Computed values

RuCoAgAl (No. 216) by PBE -> magnetic moment 0.48 μB per atom
SnSe, sheet, +0.75% biaxial strain in its plane by LDA (remark: without LO-TO splitting) -> highest zone-center phonon 200 cm⁻¹
PbTiO3 (No. 99), +1.2% (001) biaxial strain by LDA -> strain normal to the (001) plane -1.757 %
PtNi3Ge2Si2 (No. 6), -1.5% (001) biaxial strain by PBE -> density of states within about 0.2 eV of the Fermi level 0.355 states/eV per atom, energy relative to the unstrained cell 4.132 meV/atom, mean in-plane stress, positive in tension -3.247 GPa
TiSiO4 (No. 166) by PW91 (remark: doubtful: it includes the strain energy of another functional's geometry) -> formation energy -2.84 eV per atom
MnHg2Te3 (No. 8) by HSEsol -> magnetic moment 0.00 μB per atom
WRuO4 (Cmmm), +1.2% biaxial strain in the (001) plane by PET-MAD-S 1.6 (machine-learned potential) -> volume 11.0 Å³ per atom
MgZn3O4 (Cm) by SevenNet-l3i5 (machine-learned potential) -> formation energy -1.74 eV per atom
InGa3Sb3As (No. 8) by LDA -> volume 27.7 Å³ per atom
elpasolite (K2NaAlF6), +1.5% (111) biaxial strain, out-of-plane dimension fixed by PBE -> energy relative to the unstrained cell 1.304 meV/atom, mean in-plane stress, positive in tension 1.495 GPa
rock-salt TiN (Fm-3m), -1% biaxial strain in the (110) plane by MEAM (force field) -> energy relative to the unstrained cell 4.023 meV/atom, mean in-plane stress, positive in tension -6.875 GPa
Ga2TeSe, 2D slab, -0.5% in-plane biaxial strain by PBE (remark: without LO-TO splitting) -> highest zone-center phonon 286 cm⁻¹